r2SCAN meta-GGA predicts that HfZr2SiC4 in P3m1 (+1.5% biaxial (11-20) strain at constant perpendicular cell length) (remark: without LO-TO splitting) has a highest Γ-point phonon frequency of 737 cm-1.

PET-OMat-S (machine-learned potential) gives La3AuS6 in P-1 ((001) plane strained biaxially by -1.2%) (remark: without LO-TO splitting) a highest Γ-point phonon frequency of 335 cm-1.

r2SCAN meta-GGA predicts that PbSiO3 (lead(II) metasilicate) in Pm-3m (remark: without LO-TO splitting) has a highest Γ-point phonon frequency of 562 cm-1.

DFT (PBEsol) gives MgB2O4 (magnesium metaborate) in Cccm (remark: without LO-TO splitting) a highest Γ-point phonon frequency of 1250 cm-1.

DFT (PBEsol) gives Rh3Zn2Sb in P-3m1 (remark: without LO-TO splitting) a highest Γ-point phonon frequency of 206 cm-1.

Stillinger-Weber (force field) predicts that HgZn5S5Se in P3m1 (remark: without LO-TO splitting) has a highest Γ-point phonon frequency of 461 cm-1.

DFT (PBEsol) predicts that CaInCl3 in Cmcm (in the CaInBr3 lattice) (remark: without LO-TO splitting) has a highest Γ-point phonon frequency of 221 cm-1.

r2SCAN meta-GGA predicts that Ca2CuN2 in C2/m (remark: without LO-TO splitting) has a highest Γ-point phonon frequency of 640 cm-1.

HSE06 hybrid DFT predicts that Zr6HfAl in P-6m2 (in the Ti6HfAl lattice) (remark: without LO-TO splitting) has a highest Γ-point phonon frequency of 350 cm-1.

PET-MAD-S 1.6 (machine-learned potential) predicts that In3Al2NAs4 in R3m (remark: without LO-TO splitting) has a highest Γ-point phonon frequency of 517 cm-1.

PET-OMAD-S+D3(BJ) (machine-learned potential) predicts that Ca2CuO2Br in R-3m (remark: without LO-TO splitting) has a highest Γ-point phonon frequency of 654 cm-1.

DFT-LDA predicts that KCl2F in P4/mmm (in the RbCl2F lattice) (remark: without LO-TO splitting) has a highest Γ-point phonon frequency of 450 cm-1.